DFT results

Calculations on the vacancy-lithium pair (V_N–Li_Al) in wurtzite aluminum nitride (charge +2, spin 1/2, about Cs symmetry, nucleus: N with 4 Al at 1.89 to 1.90 Å, 2.9 Å from the atom with the most spin, mean of 2 alike) with HSE yield an a_iso(¹⁴N) of 3.15 MHz, a ¹⁴N anisotropic hyperfine constant b (A∥ = a + 2b) of 2.77 MHz, an e²Qq/h (¹⁴N) of 0.32 MHz, an electric field gradient asymmetry parameter of 0.29, a net spin within the atom's Voronoi cell of 0.048 electrons and a l = 0 projected spin population in the atom's PAW sphere of 0.002 electrons. With HSE, we obtain for a tungsten dopant on a gallium site (W_Ga) in wurtzite gallium nitride in P63mc, no. 186 (charge +1, spin 1, about C3v symmetry, nucleus: N with 1 W at 1.98 Å and 3 Ga at 1.98 to 1.99 Å, 1.98 Å from the atom with the most spin, mean of 3 alike) an a_iso(¹⁴N) of -2.75 MHz, a ¹⁴N anisotropic hyperfine constant b (A∥ = a + 2b) of 0.74 MHz, an e²Qq/h (¹⁴N) of -0.65 MHz, an electric field gradient asymmetry parameter of 0.46, a net spin within the atom's Voronoi cell of 0.070 electrons and a l = 0 projected spin population in the atom's PAW sphere of -0.002 electrons. Calculations on Be on B's site next to Si on B's site in h-BN in P63/mmc (at the measured lattice, charge -1, spin 1/2, about C1 symmetry, nucleus: N with 3 B at 1.44 to 1.45 Å, 3.17 Å from the atom with the most spin) with PBEsol on HSE06 geometries (remark: this charge is never the stable one) yield an a_iso(¹⁴N) of 12.7 MHz, a ¹⁴N anisotropic hyperfine constant b (A∥ = a + 2b) of 2.37 MHz, an e²Qq/h (¹⁴N) of 0.08 MHz and a net spin within the atom's Voronoi cell of 0.062 electrons. With PBEsol on HSE06 geometries, we obtain for the nitrogen-bismuth pair (N_i–Bi_Si) in c-silicon (charge +1, spin 1/2, about Cs symmetry, nucleus: N with 3 Si at 1.73 to 1.76 Å, part of the defect, 1.73 Å from the atom with the most spin) (remark: sensitive to the k-mesh; rough, as it's sensitive to the k-mesh) an a_iso(¹⁴N) of 5.28 MHz and a ¹⁴N anisotropic hyperfine constant b (A∥ = a + 2b) of 0.71 MHz. With r2SCAN on HSE06 geometries, we obtain for the aluminum-aluminum pair (Al_Si–Al_Si) in sinoite (disilicon dinitride oxide) (charge -1, spin 1/2, about C1 symmetry, nucleus: N with 1 Si at 1.73 Å and 2 Al at 1.87 to 1.88 Å, with the most spin) (remark: in a test radical the isotropic part was over 25% off the all-electron value) an a_iso(¹⁴N) of 44.2 MHz and a ¹⁴N anisotropic hyperfine constant b (A∥ = a + 2b) of 36.6 MHz. With r2SCAN on HSE06 geometries, we obtain for Tc on Si's site in beta-Si3N4 in P63/m (charge +2, spin 1/2, about Cs symmetry, nucleus: N with 2 Si at 1.78 to 1.79 Å and 1 Tc at 1.83 Å, 1.83 Å from the atom with the most spin) (remark: in a test radical the isotropic part was over 25% off the all-electron value) an a_iso(¹⁴N) of -2.36 MHz and a ¹⁴N anisotropic hyperfine constant b (A∥ = a + 2b) of 2.31 MHz. Calculations on the strontium-nitrogen pair (Sr_Hf–N_O) in monoclinic hafnium oxide (charge +2, spin 1/2, on the O site with 3 Hf at a mean 2.08 Å, about C1 symmetry, nucleus: N with 2 O at 1.34 to 1.38 Å, 3 Hf at 2.44 to 2.91 Å and 1 Sr at 2.99 Å, part of the defect and with the most spin) with HSE yield an a_iso(¹⁴N) of 44.7 MHz, a ¹⁴N anisotropic hyperfine constant b (A∥ = a + 2b) of 43.0 MHz, an e²Qq/h (¹⁴N) of 5.09 MHz, an electric field gradient asymmetry parameter of 0.39, a net spin within the atom's Voronoi cell of 0.682 electrons and a l = 0 projected spin population in the atom's PAW sphere of 0.024 electrons.